Calculated properties

## two-atom system of uncharged Nb and Sb in free space, lowest electronic state obtained, classical binary collision, repulsive part of the potential only, energy in the centre-of-mass frame
scalar-relativistic PBE0 results
remark: not checked against measurements
cross section for momentum transfer at an energy of 100 eV: 5.47 Å²
cross section for momentum transfer at an energy of 300 eV: 3.41 Å²
cross section for momentum transfer at an energy of 1000 eV: 1.88 Å²
cross section for momentum transfer at an energy of 3000 eV: 1.02 Å²